DFT results

Crystal & Space group & Theory & Result \\
\hline
β-LaYbS$_{3}$ & - & DFT (r2SCAN) & formation enthalpy -2.29 eV per atom \\
orthorhombic NH$_{4}$W(N$_{2}$H$_{5}$)S$_{4}$ & Pnma, No. 62 & r2SCAN+rVV10 & theoretical minimum vertical band gap in the presence of SOC 2.11 eV \\